crystal	space group	case	lab value	theory	remark	result
SnGe4	C2/m	neutral Ge vacancy (site 3 of 4), 30-atom cell	-	r²SCAN+rVV10	-	density of states within about 0.4 eV of the Fermi energy 0.221 states/eV per atom
triclinic P4Sr	P-1	-	-	r2SCAN	-	unit-cell edge length a 5.329 Å; b-axis lattice constant 6.074 Å; cell length c 7.937 Å
tetragonal CrNb2	I4/mmm	-	-	r²SCAN+rVV10	-	density of states within about 0.4 eV of the Fermi energy 1.051 states/eV per atom
monoclinic Pt3Se10Ti2	C2/m	2D sheet, number of layers: 1	-	HSE12	-	calculated minimum direct band gap 1.055 eV
In5As3Sb2	C2/m	(100) surface, 9.3 Å film	-	HISS+SOC	-	WF 4.69 eV
rhombohedral Al4Cu3	R3m	(11-20) facet, slab thickness = 5.5 Å	-	r2SCAN	doubtful: the cells may differ in a second way, such as a distortion that only some of them made, so their differences needn't come from the stated change	WF 4.28 eV
pyrochlore Lu2Ti2O7	Fd-3m	W substituting for Ti, 1 in 8	-	r²SCAN+rVV10	doubtful: the moment doesn't fit the electron count, so bands are partly filled on this k-mesh	total spin moment per cell 1.889 μ_B; largest local magnetic moment (spin contribution) 0.832 μ_B
Au2CaMg	-	thin (10-10)-oriented layer, film thickness ~9 Å, plane indexed on the ordered lattice, Pd replacing the outermost Au atoms	-	r2SCAN	doubtful	density of states within about 0.2 eV of the Fermi energy 0.382 states/eV per atom
hexagonal BaSbTl	P6_3mc	(10-10) facet, slab thickness = 12.6 Å	-	HSE06	-	calculated E_g 0.67 eV
monoclinic Mg5O6V	C2/m	(0 1 0) facet, slab thickness = 13.4 Å	-	r2SCAN	doubtful: the run may have ended in a false, metastable or unconverged electronic or spin state	magnetic moment 0.20 μ_B/atom
Ta2CoSi2	C2/m	Pt substituting for Co, 1 in 6	-	HSE06	-	ΔE_sub -0.37 eV
stannite-type Cu2SiTe4Zn	-	Re dopant on a Cu site, 1-in-10 replacement	-	TM	doubtful: the moment doesn't fit the electron count, so bands are partly filled on this k-mesh	total spin moment per cell 1.502 μ_B; largest local magnetic moment (spin contribution) 0.746 μ_B
rhombohedral Ba2InPd3	R-3m	neutral In vacancy, 24-atom simulation cell	-	r²SCAN+SOC	-	density of states within about 0.4 eV of the Fermi energy 0.468 states/eV per atom
ThS2	Fm-3m	(110) surface, 11.7 Å film	-	HSE12s	-	VBM depth below vacuum 5.22 eV
Mg2GeO4	I41/amd	Ti substituting for Mg, 1 in 8	-	PBEsol+DMFT	-	largest local d moment surviving at long times in the paramagnet 1.872 μ_B; largest unscreened (instantaneous) d-shell local moment 2.047 μ_B
orthorhombic As2HfTi2Zr	Cmcm	-	-	PET-MAD-S 1.6 (machine-learned potential)	-	volume 17.5 Å³ per atom
orthorhombic In2MnO8Te	Cmmm	(0 1 0) facet, slab thickness = 10.4 Å	-	r²SCAN+rVV10	-	surface energy per unit area 0.83 J/m²
TiMnO4	Cccm	neutral O vacancy (next to 1 Mn and 2 Ti), 36-atom cell	-	r²SCAN+rVV10	-	total spin moment per cell 18 μ_B; largest local magnetic moment (spin contribution) 3.198 μ_B
orthorhombic MoO4Sr	Cmcm	(1 0 0) facet, slab thickness = 7.6 Å	-	HSE12	doubtful: it includes the strain energy of another functional's geometry	surface energy per unit area 0.22 J/m²
Sr2CN2F2	P-3m1	(11-20) surface, 10.0 Å film	-	PBEsol	-	VBM depth below vacuum 4.05 eV
monoclinic NbSe8TaTi2	Cm	-	-	GFN1-xTB (tight binding)	-	density of states within about 0.4 eV of the Fermi energy 1.186 states/eV per atom
tetragonal Li2RaSe4Sn	I-42m	-	-	HSE06	-	ΔE_f -1.29 eV/atom
orthorhombic AgAl6NiTi4	Imm2	neutral O in an interstitial position, 24-atom supercell, referenced to the pure elements	-	LDA	doubtful: it includes the strain energy of another functional's geometry	formation enthalpy -3.71 eV
monoclinic Al2O3	C2/c	(0 1 0) facet, slab thickness = 8.6 Å	Al2O3 (amorphous): electron affinity 3 eV	TASK	-	electron affinity χ 1.28 eV
MoPd12	Im-3	(001) surface, 7.3 Å film	-	HSE06	-	calculated E_g 0.00 eV
orthorhombic Cu2S3Si	Fdd2	(0 1 0) facet, slab thickness = 5.5 Å	bulk Cu2S3Si (phase not stated): band gap 2.56 eV	HSE12s	-	calculated E_g 1.28 eV
monoclinic AlBrI2	Cm	neutral Al self-interstitial, 36-atom simulation cell	-	r²SCAN+D3(BJ)	-	total spin moment per cell 1 μ_B; largest local magnetic moment (spin contribution) 0.203 μ_B
orthorhombic BaLaNO	Pca2_1	neutral N self-interstitial, 32-atom simulation cell	-	r2SCAN	-	total spin moment per cell 1 μ_B; largest local magnetic moment (spin contribution) 0.180 μ_B
monoclinic Pb4SSeTe2	Cm	(0 1 0) facet, slab thickness = 8.8 Å	-	sX-LDA	-	calculated E_g 1.16 eV
monoclinic CaPb2S4Sn	P2/m	-	-	PBEsol	-	polycrystalline shear modulus in the Voigt-Reuss-Hill approximation 32.17 GPa; E_VRH 81.89 GPa; maximum phonon frequency at Γ (simulation cell) 246.7 cm-1; Poisson's ratio from the Hill-averaged bulk and shear moduli 0.273; polycrystalline P-wave velocity 4.162 km s⁻¹; transverse elastic wave velocity in the polycrystal 2.327 km s⁻¹
tetragonal AgLaMgY	P4mm	Pb dopant on a Mg site, 1-in-8 replacement	-	r2SCAN	-	unit-cell edge length a 3.746 Å; cell length c 7.855 Å; mean dopant–neighbour distance over the 14 closest atoms 3.589 Å; relative change in volume per atom 0.507 %
orthorhombic AsHfRh	Pnma	-	-	PET-OMAD-S (machine-learned potential)	-	B_0 185 GPa